Calculated properties

InGaZnO₄ with an amorphous structure, Ga atom (bonded to 4 O; 2.71 Å from the defect) at an O vacancy (charge +2; the missing O was bonded to 1 In and 2 Ga; nearest metals In at 2.1 Å, Ga at 2.6 Å, Ga at 2.7 Å, Ga at 2.8 Å and Zn at 3.0 Å) by DFT (r2SCAN) (remark: such values missed their lab check; a learned potential made the glass; includes a lasting rearrangement of the glass) => quadrupole coupling C_Q of ⁷¹Ga 25.8 MHz, field-gradient asymmetry η 0.31